r²SCAN+rVV10 gives tetragonal WSi2(101) grown on hexagonal AlN(0001)A, lattice match 2 a closest atomic contact across the interface of 1.83 Å.
r²SCAN+rVV10 with HSE06 band edges predicts that cubic Xe(110) on rhombohedral RbLaSe2(10-14), lattice match 2 has a VBO (Xe − RbLaSe2) of -3.13 eV and a CBO (Xe − RbLaSe2) of 0.973 eV.